Calculated properties

B2AsSb [P-4m2], -1.5% uniaxial strain along [001] / r2SCAN meta-GGA / cell parameter a: 3.561 angstrom / c lattice constant: 4.968 angstrom / theoretical density: 5.755 g cm⁻³ / average nearest-neighbor distance ⟨d<sub>NN</sub>⟩: 2.143 angstrom / shortest B nearest-neighbour distance: 2.114 angstrom / distance from boron to the furthest atom in its first coordination sphere: 2.231 angstrom
Pt<sub>4</sub>ZnCuAl<sub>2</sub> [Cmmm] / r2SCAN meta-GGA / softest optical mode frequency at q = 0 (negative if unstable): 22.45 cm^-1
Ti<sub>4</sub>MoWAl<sub>6</sub> [C2/m], uniaxially strained by +0.8% along [010] / r²SCAN+SOC / calculated VBM–CBM gap: 0.00 eV
LuTaP<sub>2</sub> [P6<sub>3</sub>/mmc] / DFT (PBEsol) / softest optical mode frequency at q = 0 (negative if unstable): 73.64 cm^-1
Ru<sub>3</sub>As<sub>2</sub> [P-3m1] / r2SCAN meta-GGA / volume per atom: 15.3 A^3/atom
CsIBr<sub>2</sub> (cesium dibromoiodide) [P6<sub>3</sub>/mmc] / rev-vdW-DF2 / m<sub>e</sub>*: 0.98 m₀
Pt2AuZn3 [P4/mmm], at 3 GPa / BEEF-vdW / volume per atom: 15.2 A^3/atom
Ti<sub>2</sub>MoCu [P4/mmm] / rev-vdW-DF2 / volume per atom: 15.0 A^3/atom